Q: What does LDA give for RuCo in Pm-3m?
A: The net magnetic moment μ is 0.8 Bohr magnetons per atom.